DFT results

orthorhombic Cd2ZnS2Te(100) surface [Imm2, #44], slab thickness = 6.2 Å; DFT (PBEsol) (remark: doubtful: the cells may differ in a second way, such as a distortion that only some of them made, so their differences needn't come from the stated change); CBM depth below vacuum 3.93 eV
hexagonal Ga2TeSe [P63mc, #186], 2D sheet, 3-layer-thick film; r2SCAN meta-GGA (remark: doubtful); CBM depth below vacuum 4.71 eV
monoclinic RbSbO2(001) surface [C2/c, #15], slab thickness = 7.0 Å; r2SCAN meta-GGA; CBM depth below vacuum 1.98 eV
BaNb2O6 [C2/m], (010) surface, 7.8 Å film; HISS; CBM depth below vacuum 1.83 eV